copper iron chromium oxide CuFeCr₂O₇ [#1] | r²SCAN+U | electron effective mass at 15° from [11̄1]: 2.0 m0 | electron effective mass at 18° from [101̄]: 3.7 m0 | conduction-band effective mass 20° off the ac-plane normal: 5.5 m0